First-principles data

low-density amorphous InGaZnO₄ (5.53 g/cm³), In atom (bonded to 5 O at 2.10 to 2.30 Å), defect-free, quenched sample 7 | r2SCAN with semicore states (remark: such values missed their lab check, which had only other elements; a learned potential made the glass) | ¹¹⁵In quadrupolar coupling constant C_Q: 151 MHz
amorphous InGaZnO_x (In/Ga/Zn molar ratio 1/1/2), In atom (bonded to 5 O; 2.72 Å from the defect) at interstitial H (charge +1; as a hydroxyl; nearest metals Zn at 2.3 Å, In at 2.5 Å, Zn at 2.6 Å, In at 2.7 Å and Zn at 3.2 Å) | r2SCAN meta-GGA (remark: such values missed their lab check, which had only other elements; a learned potential made the glass) | ¹¹⁵In quadrupolar coupling constant C_Q: 196 MHz | electric field gradient asymmetry parameter: 0.66
amorphous In-Ga-Zn oxide (In:Ga:Zn = 3:1:1), In atom (bonded to 7 O; 2.93 Å from the defect) at interstitial H (charge -1; as a hydroxyl; nearest metals In at 2.5 Å, In at 2.6 Å, In at 2.7 Å, Zn at 2.8 Å and In at 2.8 Å) | r2SCAN meta-GGA (remark: such values missed their lab check, which had only other elements; a learned potential made the glass; metals trap two of the electrons, and in HSE06 such forms are almost never as stable as charge +1; includes a lasting rearrangement of the glass) | ¹¹⁵In quadrupolar coupling constant C_Q: 141 MHz | electric field gradient asymmetry parameter: 0.36
amorphous InGaZnO_x (In/Ga/Zn molar ratio 4/2/3), In atom (bonded to 5 O; 2.97 Å from the defect) at an O vacancy (charge 0; the missing O was bonded to 1 In, 1 Ga and 1 Zn; nearest metals Ga at 1.6 Å, Zn at 1.7 Å, In at 2.3 Å, In at 3.0 Å and Zn at 3.1 Å) | HSE06 on r2SCAN geometries (remark: such values missed their lab check, which had only other elements; a learned potential made the glass; the sign means little, as η is near 1) | ¹¹⁵In quadrupolar coupling constant C_Q: -311 MHz
amorphous In-Ga-O with In:Ga = 3:1, In atom (neighbours O at 2.05, 2.10, 2.11, 2.11 and 2.18 Å; nearest metal In at 3.20 Å; 2.25 Å from the defect) at an O vacancy (charge +2; the missing O was bonded to 1 In and 2 Ga; nearest metals Ga at 2.0 Å, Ga at 2.1 Å, In at 2.2 Å, Ga at 3.2 Å and In at 3.2 Å) | LAK on r2SCAN geometries (remark: such values missed their lab check, which had only other elements; a learned potential made the glass) | ¹¹⁵In quadrupolar coupling constant C_Q: 180 MHz | electric field gradient asymmetry parameter: 0.44
amorphous InGaZnO_x (In/Ga/Zn molar ratio 4/1/1), In atom (bonded to 5 O and 1 H; to 6 O without the defect; 2.18 Å from the defect) at an O vacancy holding two H (charge 0; as two H on metals; the missing O was bonded to 3 In and 1 Ga; nearest metals In at 2.2 Å, In at 2.2 Å, In at 2.2 Å, Ga at 2.3 Å and In at 3.1 Å) | r2SCAN meta-GGA (remark: such values missed their lab check, which had only other elements; a learned potential made the glass) | ¹¹⁵In quadrupolar coupling constant C_Q: 131 MHz | electric field gradient asymmetry parameter: 0.89
amorphous InGaZnO_x (In/Ga/Zn molar ratio 2/1/1), In atom (bonded to 6 O at 2.08 to 2.64 Å), defect-free, quenched sample 4 | r2SCAN meta-GGA (remark: such values missed their lab check, which had only other elements; a learned potential made the glass) | ¹¹⁵In quadrupolar coupling constant C_Q: -242 MHz | electric field gradient asymmetry parameter: 0.23
amorphous In-Ga-O with In:Ga = 1:1, In atom (bonded to 5 O; 3.31 Å from the defect) at interstitial H (charge -1; as a hydroxyl; nearest metals In at 2.7 Å, In at 2.7 Å, Ga at 2.9 Å, In at 3.0 Å and In at 3.0 Å) | HSE06 on r2SCAN geometries (remark: such values missed their lab check, which had only other elements; a learned potential made the glass; metals trap two of the electrons, and in HSE06 such forms are almost never as stable as charge +1) | ¹¹⁵In quadrupolar coupling constant C_Q: 186 MHz
amorphous InGaZnO_x (In/Ga/Zn molar ratio 10/1/1), In atom (bonded to 6 O; 2.79 Å from the defect) at an O vacancy holding two H (charge +2; as one H on metal and a hydroxyl; the missing O was bonded to 4 In; nearest metals In at 2.1 Å, In at 2.2 Å, In at 2.3 Å, In at 2.3 Å and In at 3.4 Å) | HSE06 on r2SCAN geometries (remark: such values missed their lab check, which had only other elements; a learned potential made the glass; the sign means little, as η is near 1) | ¹¹⁵In quadrupolar coupling constant C_Q: 110 MHz
amorphous InGaZnO_x (In/Ga/Zn molar ratio 2/2/1), In atom (bonded to 5 O at 2.09 to 2.27 Å) (the higher in coupling of 2 such), defect-free, quenched sample 7 | LAK on r2SCAN geometries (remark: such values missed their lab check, which had only other elements; a learned potential made the glass) | ¹¹⁵In quadrupolar coupling constant C_Q: 323 MHz
amorphous In-Ga-Zn oxide (In:Ga:Zn = 5:1:6), In atom (with a share of the trapped electrons; neighbours O at 2.06, 2.25 and 2.33 Å; nearest metal In at 2.88 Å; 3.65 Å from the defect) at interstitial H (charge -1; as a hydroxyl; nearest metals Zn at 2.4 Å, Zn at 2.5 Å, In at 2.7 Å, Zn at 2.9 Å and Zn at 3.3 Å) | LAK on r2SCAN geometries (remark: such values missed their lab check, which had only other elements; a learned potential made the glass; it may ionize in a larger cell; metals trap two of the electrons, and in HSE06 such forms are almost never as stable as charge +1) | ¹¹⁵In quadrupolar coupling constant C_Q: -343 MHz | electric field gradient asymmetry parameter: 0.31
amorphous In-Ga-Zn oxide (In:Ga:Zn = 2:1:3), In atom (bonded to 6 O; 3.05 Å from the defect) at interstitial H (charge -1; as H on metal; nearest metals Zn at 1.7 Å, In at 2.0 Å, Zn at 3.0 Å, In at 3.0 Å and Zn at 3.5 Å) | HSE06 on r2SCAN geometries (remark: such values missed their lab check, which had only other elements; a learned potential made the glass; usually not the lowest form at this charge) | ¹¹⁵In quadrupolar coupling constant C_Q: -327 MHz
amorphous In-Ga-Zn oxide (In:Ga:Zn = 2:1:2), In atom (bonded to 5 O; 3.54 Å from the defect) at an O vacancy (charge 0; the missing O was bonded to 2 In, 1 Ga and 1 Zn; nearest metals Zn at 1.5 Å, In at 1.9 Å, Ga at 2.5 Å, In at 2.6 Å and Zn at 3.1 Å) | HSE06 on r2SCAN geometries (remark: such values missed their lab check, which had only other elements; a learned potential made the glass) | ¹¹⁵In quadrupolar coupling constant C_Q: 272 MHz
amorphous InGaZnO_x (In/Ga/Zn molar ratio 3/1/2), In atom (bonded to 6 O; 2.71 Å from the defect) at interstitial H (charge -1; as a hydroxyl; nearest metals Zn at 2.2 Å, In at 2.5 Å, In at 2.7 Å, Ga at 3.3 Å and Ga at 3.3 Å) | LAK on r2SCAN geometries (remark: such values missed their lab check, which had only other elements; a learned potential made the glass; the structure isn't a minimum in HSE06; it may ionize in a larger cell; metals trap two of the electrons, and in HSE06 such forms are almost never as stable as charge +1; includes a lasting rearrangement of the glass) | ¹¹⁵In quadrupolar coupling constant C_Q: -210 MHz
amorphous In-Zn-O with In:Zn = 1:1, In atom (bonded to 6 O at 2.11 to 2.46 Å), defect-free, quenched sample 3 | r2SCAN with semicore states (remark: such values missed their lab check, which had only other elements; a learned potential made the glass) | ¹¹⁵In quadrupolar coupling constant C_Q: 241 MHz
amorphous InGaZnO_x (In/Ga/Zn molar ratio 5/1/3), In atom (bonded to 5 O; 3.59 Å from the defect) at an O vacancy holding two H (charge +2; as one H on metal and a hydroxyl; the missing O was bonded to 3 In and 1 Zn; nearest metals In at 2.0 Å, In at 2.5 Å, In at 2.6 Å, Zn at 2.6 Å and In at 3.6 Å) | r2SCAN meta-GGA (remark: such values missed their lab check, which had only other elements; a learned potential made the glass; the sign means little, as η is near 1) | ¹¹⁵In quadrupolar coupling constant C_Q: 187 MHz | electric field gradient asymmetry parameter: 0.90
amorphous In-Ga-Zn oxide (In:Ga:Zn = 1:1:4), In atom (with a share of the trapped electrons; neighbours O at 2.21, 2.26, 2.31 and 2.65 Å; nearest metal Zn at 2.97 Å; 2.1 Å from the defect) at an O vacancy holding one H (charge -1; as H on metal; the missing O was bonded to 1 In, 1 Ga and 1 Zn; nearest metals Ga at 2.0 Å, In at 2.1 Å, Zn at 2.4 Å, In at 3.2 Å and Zn at 3.5 Å) | r2SCAN meta-GGA (remark: such values missed their lab check, which had only other elements; a learned potential made the glass; it may ionize in a larger cell; metals trap two of the electrons, and in HSE06 such forms are almost never as stable as charge +1) | ¹¹⁵In quadrupolar coupling constant C_Q: -205 MHz | electric field gradient asymmetry parameter: 0.86